Calculated properties

r²SCAN run on SmRuGe [P4/nmm] finished: mean net atomic charge of Sm from Bader analysis = 1.41 e, mean net atomic charge of Ru from Bader analysis = -0.73 e, mean net atomic charge of Ge from Bader analysis = -0.68 e
r²SCAN run on Sr2LaRh4Sb3 [P-4m2] finished: N_4d(E_F) of Sr in states/(eV·Sr atom) = 0.37, N_5d(E_F) of La in states/(eV·La atom) = 0.28, N_4f(E_F) of La in states/(eV·La atom) = 0.041, N_4d(E_F) of Rh in states/(eV·Rh atom) = 0.50, N_5s(E_F) of Sb in states/(eV·Sb atom) = 0.024, N_5p(E_F) of Sb in states/(eV·Sb atom) = 0.39
r²SCAN run on Sr3LaAl3TaO12 [Cmmm] finished: total DOS at the Fermi energy calculated with SOC = 0.27 per eV per atom
r²SCAN run on Y5Ni2Pt [I4/mcm] finished: total spin mag. moment incl. SO coupling = 0.94 μB per formula unit
r2SCAN+rVV10 run on C6H4N4O2Zn [P2_12_12_1] finished: effective mass of electrons = 7.40 m_0
r²SCAN run on BaCaPt2Sn2 [P-3m1] finished: avg. Im ε_inter for λ from 800 to 2500 nm = 16
r2SCAN+rVV10 run on C16H20ClNO2 [P-1] finished: electron effective mass along [100] = 3.1 m_0, m_e* (12° from [001]) = 14 m_0
HSE run on Ba3GeO5 [R3m] finished: calculated band gap E_g = 4.10 eV
r2SCAN+rVV10 run on SrCa2SnSe4 [P2/m] finished: K_0 = 52 GPa
r²SCAN run on LiGaSeS [Cc] finished: ΔE(VB1–VB2) = 0.16 eV
r²SCAN run on Pd5AgGe2 [Immm] finished: σ_abs/V for a small spherical nanoparticle in water at λ = 400–700 nm = 19 μm²/μm³, σ_abs/V for a small spherical nanoparticle in water at λ = 700–1350 nm = 5.3 μm²/μm³
r2SCAN+rVV10 run on C18H17FO4 [P-1] finished: mean atomic volume = 8.7 Å³/atom
HSE run on PdTeS [P3m1] finished: calculated band gap E_g = 0.00 eV
r²SCAN run on Sc7Au2Te2 [Imm2] finished: C11 = 115 GPa, C12 = 64.8 GPa, C13 = 58.2 GPa, C22 = 132 GPa, C23 = 53.6 GPa, C33 = 115 GPa
r²SCAN run on Co5PdS8 [F-43m] finished: mean net atomic charge of Co from Bader analysis = 0.79 e, mean net atomic charge of Pd from Bader analysis = 0.31 e, mean net atomic charge of S from Bader analysis = -0.53 e
r²SCAN run on YNi2Al [P6_3/mmc] finished: ρλ along the worst axis = 14.2 ×10⁻¹⁶ Ω m²